DFT results

| crystal | space group | system | lab value | method | remark | result |
|---|---|---|---|---|---|---|
| Ge2N2O | Cmc21 | -0.8% biaxial strain in the (001) plane | - | DFT-PBEsol | doubtful | mean nearest-neighbour (NN) spacing 1.788 angstrom; shortest center-to-vertex distance in the Ge coordination polyhedron 1.764 angstrom; maximum distance from Ge to its first-shell neighbors 1.833 angstrom |
| Al5In3N8 | #156 | - | - | DFT-PBEsol | - | electron effective mass 0.19 mₑ |
| rock-salt TiN | Fm-3m | +1% uniaxial strain along [001], other dimensions held | - | MEAM (force field) | without LO-TO splitting | top zone-centre optical mode 465 cm-1 |
| TiTa2C2 | #166 | on the lattice of Ta2VC2 | - | WC | - | computed VBM–CBM gap 0.0 eV |
| Al4Ga2As3Sb3 | #8 | +0.75% biaxial strain in the (100) plane | - | PBE+D3(BJ) | - | hole effective mass mh* harmonically averaged over directions 0.141 mₑ |
| Ga7P6As | #160 | - | - | DFT (LDA) | - | atomic volume 20 Å³/atom |
| TiZrPb2O6 | #38 | -2% uniaxial strain along [010] | - | DFT-PBE | doubtful | hole effective mass mh* harmonically averaged over directions 0.603 mₑ |
| Al6P2As3Sb | #8 | +1.6% uniaxial strain along [001] | - | GFN1-xTB (tight binding) | - | strain energy per atom 2.070 meV/atom; uniaxial tensile stress (negative in compression) 1.880 GPa |
| Ru4GeSi3 | #146 | - | - | DFT-PBEsol | - | atomic volume 13 Å³/atom |
| Sn2HfS5Se | - | freestanding sheet | - | DFT-PBEsol | - | a-axis lattice constant 3.650 angstrom; cell length b 19.04 angstrom; mean nearest-neighbour (NN) spacing 2.553 angstrom; thickness between the outermost atoms 3.090 angstrom; shortest center-to-vertex distance in the Sn coordination polyhedron 2.548 angstrom; maximum distance from Sn to its first-shell neighbors 2.662 angstrom |
| h-BN | - | -3% uniaxial strain along [1-100] | unstrained BN (hexagonal, P63/mmc): band gap 5.9 eV | DFT-r2SCAN | doubtful: the cell may not be fully relaxed | computed VBM–CBM gap 4.2 eV |
| HgPbO2 | #51 | - | - | PBE+D3 | doubtful: it includes the strain energy of another functional's geometry | formation energy from the elements -0.7 eV per atom |